Simulation summary

| Crystal | Space group | Theory | Heat of formation [eV atom⁻¹] |
|---|---|---|---|
| K2Ba5F12 | R-3m | r2SCAN+rVV10 | -3.9 |
| tetragonal Na2InGaGe4N8 | P-4 | r2SCAN+rVV10 | -0.3 |
| monoclinic Li4Sr3Si2N6 | C2/m | PBE0 | -0.9 |
| monoclinic TlBi4In6SbS18 | Pm | HSE06+D3 | -0.5 |
| hexagonal La2Be30Si3 | P-6 | GGA-PBEsol | -0.1 |
| orthorhombic La2Rh | Pnma | r²SCAN | -0.6 |
| tetragonal Ba4AcIn2SnO10 | P4/mmm | GGA-PBEsol | -2.4 |
| K2Hf2SnO7 | Pnma | r²SCAN | -2.8 |
| monoclinic Bi4Se5S | C2/m | r2SCAN+rVV10 | -0.4 |
| GeSi11C12 | P31m | HSE06+D3 | -0.3 |
| monoclinic Mn7Al2Bi6 | C2/m | r²SCAN | 0.0 |
| orthorhombic gadolinium nickelate | - | r²SCAN | -2.5 |
| monoclinic Cd16Zn15InPTe31 | Cm | HSEsol | -0.5 |
| cubic Fe8Co16Sn7B | Fm-3m | r²SCAN | 0.0 |
| hexagonal Ba5Al5Sn | P-6m2 | r²SCAN | -0.4 |
| CoNb4S4 | C2/m | r²SCAN | -0.9 |
| tetragonal Ta2MoSn | P4/nmm | r²SCAN | 0.0 |
| tetragonal Tl4In3AlS8 | P4/nbm | r2SCAN+rVV10 | -0.8 |
| hexagonal InAlO3 | P63mc | r²SCAN | -2.5 |
| triclinic Sr3Y8CrF32 | P1 | r2SCAN0 | -4.4 |
| tetragonal Be2Si2C3 | I-4m2 | r²SCAN | -0.1 |
| rhombohedral MgGa2Te4 | R-3m | HSE06+D3 | -0.5 |
| tetragonal BeSiN2 (beryllium silicon nitride) | I-42d | r²SCAN | -1.4 |
| monoclinic BaV2TeO8 | P21/c | r²SCAN | -2.4 |
| trigonal B6AsP5 | P3m1 | r²SCAN | -0.4 |
| Ta2HgC | P-3m1 | GGA-PBEsol | -0.4 |
| monoclinic LiCrV4O12 | C2/c | r2SCAN+U | -2.3 |
| Fe4GeAs | P-62m | r²SCAN | 0.0 |
| tetragonal Sr4Ti4CN7 | P-42m | r²SCAN | -1.4 |
| trigonal Cd2GeI4Cl2 | P-3m1 | r2SCAN+rVV10 | -0.8 |
| rhombohedral Zr4Se3S5 | R3m | r2SCAN+rVV10 | -1.7 |
| Hg5Te4Se | R3m | r2SCAN+rVV10 | -0.2 |